DFT results

Crystal	Symmetry	Theory	Result
LaTa2Ge2	I4/mmm	r2SCAN	elastic constant (C11) 171 GPa; elastic constant (C12) 142 GPa; elastic constant (C13) 73.5 GPa; elastic constant (C33) 213 GPa; elastic constant (C44) 96.9 GPa; elastic constant (C66) 106 GPa
Ba2Mo2N5	C2/m	r2SCAN	elastic constant (C44) 57.2 GPa; elastic constant (C55) 56.8 GPa; elastic constant (C66) 67.0 GPa; elastic constant (C15) -9.5 GPa; elastic constant (C25) 23.4 GPa; elastic constant (C35) -6.8 GPa
AgSn2TeSe3	R-3m	r2SCAN+rVV10	elastic constant (C11) 80.5 GPa; elastic constant (C12) 54.5 GPa; elastic constant (C13) 39.2 GPa; elastic constant (C33) 56.2 GPa; elastic constant (C44) 8.6 GPa; elastic constant (C14) 8.2 GPa
C8H8Cl2O6	P2_1/c	r2SCAN+rVV10	elastic constant (C44) 6.3 GPa; elastic constant (C55) 5.2 GPa; elastic constant (C66) 12.6 GPa; elastic constant (C15) -6.1 GPa; elastic constant (C25) -1.1 GPa; elastic constant (C35) 1.1 GPa
alpha-BeCl2	Ibam	r2SCAN+rVV10	elastic constant (C11) 14.8 GPa; elastic constant (C12) 8.6 GPa; elastic constant (C13) 2.8 GPa; elastic constant (C22) 15.8 GPa; elastic constant (C23) 6.4 GPa; elastic constant (C33) 77.3 GPa
Ba4CaB3N6	Im-3m	r2SCAN	elastic constant (C11) 99.9 GPa; elastic constant (C12) 64.5 GPa; elastic constant (C44) 33.9 GPa
Hf2Zr3Zn3	Immm	r2SCAN	elastic constant (C44) 12.9 GPa; elastic constant (C55) 55.7 GPa; elastic constant (C66) 48.6 GPa
CaNbSi2O7	C2	r2SCAN	elastic constant (C46) 25.4 GPa
BaAu2GeSeS3	P1	r2SCAN+rVV10	elastic constant (C45) -0.4 GPa; elastic constant (C46) -0.3 GPa; elastic constant (C56) 1.9 GPa
Ca4HfN4	P-1	r2SCAN	elastic constant (C44) 31.8 GPa; elastic constant (C55) 41.5 GPa; elastic constant (C66) 50.9 GPa; elastic constant (C14) -5.5 GPa; elastic constant (C15) -10.8 GPa; elastic constant (C16) -4.6 GPa
CoPt2	P-3m1	r2SCAN	elastic constant (C11) 436 GPa; elastic constant (C12) 168 GPa; elastic constant (C13) 144 GPa; elastic constant (C33) 339 GPa; elastic constant (C44) 57.6 GPa; elastic constant (C14) -14.3 GPa
Sc6As3TeS2	C2/m	r2SCAN	elastic constant (C46) -7.9 GPa